Simulation summary

formula, symmetry, system, observed, theory, result
cubic CdTe, -, temperature: 300, thermal conductivity = 6.28 W/(m K), DFT-r2SCAN, "r2SCAN Boltzmann-transport lattice thermal conductivity κl along the best-conducting direction at 300 K 6.09 W/m·K; direction-averaged phonon thermal conductivity of the isotopically pure crystal at 300 K from the Boltzmann transport equation with r2SCAN 6.21 W/m·K; 4-phonon to total scattering rate ratio for heat-carrying modes (phonon BTE, r2SCAN, 300 K) 30 %; phonon mean free path at 50% cumulative lattice thermal conductivity at 300 K (BTE, r2SCAN) 180.2 nm; r2SCAN-BTE κl ∥ a at 300 K 6.09 W/m·K; lattice thermal conductivity along the b axis at 300 K (BTE, r2SCAN) 6.09 W/m·K"
MgPo, F-43m, temperature: 300, -, DFT-r2SCAN, "r2SCAN Boltzmann-transport lattice thermal conductivity κl along the best-conducting direction at 300 K 10.44 W/m·K; direction-averaged phonon thermal conductivity of the isotopically pure crystal at 300 K from the Boltzmann transport equation with r2SCAN 10.46 W/m·K; 4-phonon to total scattering rate ratio for heat-carrying modes (phonon BTE, r2SCAN, 300 K) 21 %; phonon mean free path at 50% cumulative lattice thermal conductivity at 300 K (BTE, r2SCAN) 427.7 nm; r2SCAN-BTE κl ∥ a at 300 K 10.44 W/m·K; lattice thermal conductivity along the b axis at 300 K (BTE, r2SCAN) 10.44 W/m·K"
RbBe2CN3, Cmcm, temperature: 300, -, r²SCAN+rVV10, "r2SCAN Boltzmann-transport lattice thermal conductivity κl along the best-conducting direction at 300 K 26.65 W/m·K; lattice contribution to the thermal conductivity along the least conducting axis at 300 K, calculated by solving the BTE with the r²SCAN functional 4.23 W/m·K; r2SCAN Boltzmann-transport lattice thermal conductivity anisotropy (highest/lowest direction) at 300 K 6.30; direction-averaged phonon thermal conductivity of the isotopically pure crystal at 300 K from the Boltzmann transport equation with r2SCAN 18.13 W/m·K; average relative linewidth ⟨Γ/ω⟩ at 300 K from the r2SCAN phonon Boltzmann equation 3.3 %; proportion of κL due to wave-like phonon tunnelling at 300 K (Boltzmann equation, r2SCAN) 1 %"
HoScO2Br2, Pmmn, temperature: 300, -, r²SCAN+rVV10, "r2SCAN Boltzmann-transport lattice thermal conductivity κl along the best-conducting direction at 300 K 9.09 W/m·K; direction-averaged phonon thermal conductivity of the isotopically pure crystal at 300 K from the Boltzmann transport equation with r2SCAN 6.15 W/m·K; 4-phonon to total scattering rate ratio for heat-carrying modes (phonon BTE, r2SCAN, 300 K) 13 %; phonon mean free path at 50% cumulative lattice thermal conductivity at 300 K (BTE, r2SCAN) 12.5 nm"